DFT results

ScSb7(PO4)8 (space group Cm); rev-vdW-DF2; formation energy -2.08 eV atom⁻¹
triclinic Sr₇Pa₄ZrF₄₄ (space group P1, No. 1); r²SCAN; formation energy -3.67 eV atom⁻¹
orthorhombic Cs₂CoSiO₄ (space group Cmc2₁, No. 36); r2SCAN+U; formation energy -2.26 eV atom⁻¹
orthorhombic Cu₂CdSiTe₂Se₂ (space group Fmm2, No. 42); r2SCAN+rVV10; formation energy -0.31 eV atom⁻¹
rhombohedral Y₃SbO₆ (space group R-3, No. 148); r²SCAN; formation energy -3.11 eV atom⁻¹
cubic Zr₂N (space group Pn-3m, No. 224), spin polarization neglected; r²SCAN; formation energy -0.83 eV atom⁻¹
orthorhombic Ag₂BiO₃ (space group Pnn2, No. 34); r²SCAN; formation energy -0.64 eV atom⁻¹
InGa7(BF4)8 (space group I-42m); r²SCAN; formation energy -2.62 eV atom⁻¹
trigonal Hf₂₇C₁₈N₁₀ (space group P3m1, No. 156), spin polarization neglected; r²SCAN; formation energy -1.34 eV atom⁻¹
monoclinic Al₁₆CrSn₇O₃₂ (space group Cm, No. 8); r²SCAN; formation energy -2.68 eV atom⁻¹
Sr2CaWO6 (space group I4/m); r²SCAN; formation energy -3.04 eV atom⁻¹
monoclinic TbAs₃S₆ (space group P2₁/m, No. 11); r2SCAN+rVV10; formation energy -0.70 eV atom⁻¹
trigonal LaNiI (space group P-3m1, No. 164); r2SCAN+rVV10; formation energy -0.96 eV atom⁻¹
monoclinic Hf₂TaC₂ (space group C2/c, No. 15); r²SCAN; formation energy -0.82 eV atom⁻¹
Zr16SiAs15 (space group Im-3m); r²SCAN; formation energy -1.25 eV atom⁻¹
tetragonal Ag₂CuAsSe₄ (space group I-4, No. 82); r²SCAN; formation energy -0.14 eV atom⁻¹
orthorhombic KBaAsO₄ (space group Pnma, No. 62); r²SCAN; formation energy -2.30 eV atom⁻¹
cubic GdCu₄Au (space group F-43m, No. 216); r²SCAN; formation energy -0.31 eV atom⁻¹
Ho₂V₂O₇ pyrochlore; r²SCAN; formation energy -3.28 eV atom⁻¹
cubic InGe₂₆Te₂₇ (space group Fm-3m, No. 225), spin polarization neglected; HSEsol; formation energy -0.05 eV atom⁻¹
Sc2Pt4Al3 (space group Cmce); r²SCAN; formation energy -1.21 eV atom⁻¹
low-pressure magnesium boron nitride; r2SCAN+rVV10; formation energy -1.06 eV atom⁻¹
BaMn2As2 (space group I4/mmm); r²SCAN; formation energy -0.99 eV atom⁻¹
1T-TaTe2 (space group P-3m1), no spin; r2SCAN+rVV10; formation energy -0.39 eV atom⁻¹
rhombohedral Na₃SmCl₆ (space group R3, No. 146); r2SCAN+rVV10; formation energy -2.36 eV atom⁻¹
tetragonal Rb₂ZnSnTe₄ (space group I-42m, No. 121); HSE06; formation energy -0.75 eV atom⁻¹
tetragonal TaPd₆Ag (space group P4/mmm, No. 123); r²SCAN; formation energy -0.33 eV atom⁻¹
tetragonal Mg₂CrIr₅B₂ (space group P4/mbm, No. 127); r²SCAN; formation energy -0.48 eV atom⁻¹
SrNi3 (space group P63/mmc); r²SCAN; formation energy -0.01 eV atom⁻¹
orthorhombic CaPtP (space group Pmc2₁, No. 26); r²SCAN; formation energy -1.29 eV atom⁻¹
tetragonal DyIr₂Si₂ (space group P4/nmm, No. 129); r²SCAN; formation energy -1.16 eV atom⁻¹
trigonal Cu₆ZnAl₃ (space group P3m1, No. 156); r²SCAN; formation energy 0.01 eV atom⁻¹